GGA-PBE predicts that ordered TiTa0.5Nb0.5SiGe [Pmm2, orthorhombic] ((010) biaxial strain, ε = +1%) has a length of lattice vector a of 3.656 Å, a unit cell dimension b of 4.616 Å, a c of 7.652 Å, a density of 7.343 g/cc, an average distance from each atom to its closest neighbor of 2.606 Å and a shortest Ti–X distance (X in the first shell) of 2.565 Å.